Calculated properties

1. Y8Al (space group I4/mmm): DFT-PBEsol DOS within ~0.2 eV of E_F 1.626 states/eV per atom
2. MgPd5Zn2 (space group I4/mmm), (100) surface, 6.1 Å film: vdW-DF-C09 (remark: doubtful) DOS within ~0.2 eV of E_F 0.324 states/eV per atom
3. Au2Cu3InSn6 (10-10) (space group P-3m1), film thickness 7.4 Å: WC (remark: doubtful) DOS within ~0.2 eV of E_F 0.386 states/eV per atom
4. Mo3MnAl2C2 (space group P3m1), (11-20) surface, 7.4 Å film: hybrid DFT (HSE06) DOS within ~0.2 eV of E_F 0.301 states/eV per atom, near-E_F spin polarization 7.15 %, highest spin magnetic moment among all atomic sites 3.333 Bohr magnetons
5. Zr4N5 (001) (space group C2/m), film thickness 20.4 Å: rMS-RPBEl DOS within ~0.2 eV of E_F 0.195 states/eV per atom
6. TaZn3 (space group P63/mmc), (0001) surface, 15.5 Å film: optB86b-vdW DOS within ~0.2 eV of E_F 0.587 states/eV per atom
7. W5Ir4Ni (space group P4/mmm), (110) surface, 7.7 Å film: DFT-PBEsol DOS within ~0.2 eV of E_F 0.856 states/eV per atom
8. CsRu2As2 (space group I4/mmm): WC DOS within ~0.2 eV of E_F 0.685 states/eV per atom
9. Ir2Cu3Al3 (space group P3m1): HISS DOS within ~0.2 eV of E_F 0.234 states/eV per atom
10. SrRhSn (space group P4/nmm), (100) surface, 6.7 Å film: DFT-PBEsol DOS within ~0.2 eV of E_F 0.534 states/eV per atom
11. Zr2Co2Sn, (100)-oriented film, thickness ≈ 11 Å, indices referred to the ordered cell: DFT-PBEsol DOS within ~0.2 eV of E_F 0.731 states/eV per atom
12. MgHf2Ir3 (110) (space group P4/mmm), film thickness 8.9 Å: r2SCAN+SOC (remark: doubtful) DOS within ~0.2 eV of E_F 0.492 states/eV per atom